- LiTi6C5O2 (R-3m): DFT-r2SCAN density 4.64 g/cm3, signed distance to the hull of all other phases (positive above) 1 meV/atom, E_coh per atom 6.79 eV/atom, Fermi-level density of states 0.17 per eV per atom
- CaInO (P4/mmm): DFT-r2SCAN density 5.03 g/cm3, signed distance to the hull of all other phases (positive above) 128 meV/atom, E_coh per atom 4.46 eV/atom, Fermi-level density of states 0.20 per eV per atom
- chalcopyrite AgFeSe2: DFT-r2SCAN density 5.56 g/cm3, signed distance to the hull of all other phases (positive above) 9 meV/atom, E_coh per atom 3.47 eV/atom
- corundum-type Mg4Ta2O9 (P-3c1): DFT-r2SCAN density 6.20 g/cm3, signed distance to the hull of all other phases (positive above) -24 meV/atom, E_coh per atom 6.32 eV/atom